Simulation summary

GeSi2N4 (P2_1/m, no. 11), (001)-plane biaxial strain: +3% by DFT (PBEsol) (remark: doubtful) -> energy relative to the unstrained cell 24.38 meV/atom
ordered HgS0.8Te0.2 (I-4m2, no. 119), (100)-plane biaxial strain: +1% by DFT (PBEsol) -> energy relative to the unstrained cell 1.285 meV/atom, mean in-plane stress, positive in tension 0.784 GPa
TiTaN (Cmmm, no. 65), shear strain of +1.8% between the [100] and [001] directions by MACE-MPA-0 (machine-learned potential) -> energy relative to the unstrained cell 1.598 meV/atom, shear stress 2.187 GPa
InAlN2 (P3m1), -1.5% uniaxial strain along [0001] by PET-OMat-S (machine-learned potential) -> energy relative to the unstrained cell 2.668 meV/atom, uniaxial stress, positive in tension -4.216 GPa
ordered In0.5Ga0.5P0.25Sb0.25As0.5 (C2, no. 5), uniaxial strain ε = +1% along [010] by SevenNet-0+D3(BJ) (machine-learned potential) -> energy relative to the unstrained cell 0.359 meV/atom, uniaxial stress, positive in tension 0.448 GPa
SnSi6C7 (R3m, no. 160), uniaxial strain ε = -1.5% along [11-20] by PET-MAD-S 1.6 (machine-learned potential) -> energy relative to the unstrained cell 3.156 meV/atom, uniaxial stress, positive in tension -6.045 GPa
HfSnO4 (Cmmm, no. 65), uniaxially strained by +2.4% along [001], zero transverse strain by DFT (PBEsol) -> energy relative to the unstrained cell 8.950 meV/atom, uniaxial stress, positive in tension 9.900 GPa
ordered Hf0.25Zr0.75C (C2/m, no. 12), (010)-plane biaxial strain: +1.5% by RPBE -> energy relative to the unstrained cell 8.792 meV/atom, mean in-plane stress, positive in tension 6.935 GPa
cupric oxide (P4_2/mmc, no. 131), (001)-plane biaxial strain: +3% by MACE-MPA-0 (machine-learned potential) -> energy relative to the unstrained cell 10.71 meV/atom, mean in-plane stress, positive in tension 5.059 GPa
ordered GaTe0.5Se0.5 (R3m, no. 160), under biaxial strain of -3.6% in the (0001) plane, other dimensions fixed by rev-vdW-DF2 -> energy relative to the unstrained cell 24.60 meV/atom, mean in-plane stress, positive in tension -4.162 GPa
orthorhombic dicalcium stannide, shear strain of +2.25% between the [010] and [100] directions by DFT (PBE) -> energy relative to the unstrained cell 1.357 meV/atom, shear stress 0.602 GPa
WGeSi (Amm2), +1% uniaxial strain along [010] by AM05 -> energy relative to the unstrained cell 1.842 meV/atom, uniaxial stress, positive in tension 4.200 GPa
PdNiGe2 (Pmn2_1, no. 31), (001)-plane biaxial strain: +2.25% by SevenNet-l3i5 (machine-learned potential) -> energy relative to the unstrained cell 5.353 meV/atom, mean in-plane stress, positive in tension 2.513 GPa
PtNi3Ga4 (R3), +1% biaxial strain in the (0001) plane by PET-MAD-S 1.6 (machine-learned potential) -> energy relative to the unstrained cell 1.719 meV/atom, mean in-plane stress, positive in tension 2.071 GPa
TiCoSi (P-62m, no. 189), (11-20)-plane biaxial strain: -3.6% by DFT (PBE) (remark: doubtful) -> energy relative to the unstrained cell 38.91 meV/atom
YLu2F9 (P-3m1), +3% uniaxial strain along [11-20] by DFT (PBEsol) -> energy relative to the unstrained cell 4.176 meV/atom, uniaxial stress, positive in tension 3.752 GPa
rhombohedral cesium germanium bromide (R3m, no. 160), shear strain of +2.25% between the [0001] and [11-20] directions by PET-MAD-S 1.6 (machine-learned potential) -> energy relative to the unstrained cell 0.542 meV/atom, shear stress 0.201 GPa
Au4N3Br2Cl (C2, no. 5), uniaxial strain ε = +3% along [100] by r2SCAN meta-GGA -> energy relative to the unstrained cell 2.775 meV/atom, uniaxial stress, positive in tension 1.484 GPa
MoGeSi (I4mm, no. 107), (001)-plane biaxial strain: +2.4% by RPBE -> energy relative to the unstrained cell 19.24 meV/atom, mean in-plane stress, positive in tension 8.436 GPa
Pr2CN2O2 (P-3m1, no. 164), uniaxial strain ε = +1.5% along [11-20] by SevenNet-0 (machine-learned potential) -> energy relative to the unstrained cell 1.128 meV/atom, uniaxial stress, positive in tension 1.477 GPa
Zn2SnGeO6 (R3), -0.8% biaxial strain in the (0001) plane by MACE-MPA-0 (machine-learned potential) -> energy relative to the unstrained cell 1.610 meV/atom, mean in-plane stress, positive in tension -3.004 GPa
Ca3NAs (Pnma), +0.5% biaxial strain in the (010) plane by DFT (PBEsol) -> energy relative to the unstrained cell 0.428 meV/atom, mean in-plane stress, positive in tension 0.700 GPa
ordered Sn0.125Si0.375Ge0.5 (Cm, no. 8), under biaxial strain of +1.6% in the (001) plane, other dimensions fixed by r2SCAN meta-GGA -> energy relative to the unstrained cell 6.914 meV/atom, mean in-plane stress, positive in tension 2.904 GPa
Sr2TiSnO6 (Fm-3m, no. 225), (001)-plane biaxial strain: -1% by SevenNet-l3i5 (machine-learned potential) -> energy relative to the unstrained cell 2.560 meV/atom, mean in-plane stress, positive in tension -3.209 GPa